Simulation summary

| Formula | Space group | Case | Method | Remark | Result |
|---|---|---|---|---|---|
| In2GaSe4 | P3m1 | - | PBE+D3(BJ) | - | average volume per atom 27.2 Å³ per atom |
| HgP4 | P21/c | - | DFT (LDA) | - | transverse elastic wave velocity in the polycrystal 2.077 km/s; Debye characteristic temperature from elastic data 253.9 K |
| Fe2Pt3PdNi2 | Pmm2 | -2.4% uniaxial strain along [001], other dimensions held | DFT-PBEsol | - | magnetization M 1.12 μB/atom |
| MgZn2O3 | C2/m | +0.75% biaxial strain in the (001) plane | DFT-PBEsol | - | strain energy E_s 1.028 meV per atom; mean in-plane normal stress in the tension-positive convention 2.516 GPa |
| GaInY2As4 | P4/mmm | - | LAK | - | average DOS within approximately ±0.2 eV of the Fermi level 0.351 states/eV per atom |
| Mg2GeSiO6 | R3 | - | DFT-PBE | - | Debye characteristic temperature from elastic data 772.8 K |
| In4Al2B2Sb3As5 | Pm | - | PET-OMAD-S+D3(BJ) (machine-learned potential) | without LO-TO splitting | ω_max(Γ) 579 cm⁻¹ |
| EuS | Fm-3m | - | DFT-PBE | doubtful | average DOS within approximately ±0.2 eV of the Fermi level 0.144 states/eV per atom; spin polarization ratio near the Fermi energy 87.59 % |
| AlBiO3 | R-3 | +1.2% biaxial strain in the (0001) plane | PBEsol+D3 | doubtful: it relaxed to a cell whose proportions differ from the given one's by over 8% | strain energy E_s 1.776 meV per atom; mean in-plane normal stress in the tension-positive convention 1.784 GPa |
| W2SeTe3 | - | two-dimensional crystal, +1.5% biaxial strain in its plane | DFT-PBEsol | - | strain energy E_s 6.245 meV per atom; mean normal membrane stress (tension positive) 2.019 N/m |
| Cu6SbSn | P4/mmm | - | DFT-PBE | - | crystal density 8.699 g/cm³; ⟨d_NN⟩ 2.748 Å; unit-cell parameter a 3.891 Å; lattice constant c 7.841 Å; avg. NN distance at the Sb site (12 neighbors) 2.768 Å |
| Tl3Mg | P63/mmc | - | DFT-PBEsol | - | average volume per atom 26.2 Å³ per atom |